Simulation summary

r2SCAN meta-GGA run on Al2Ga2Yb (space group I4/mmm) finished: L* value = 79, CIE a* = 0.00, CIELAB b* = -3, CIE 1976 a,b chroma = 3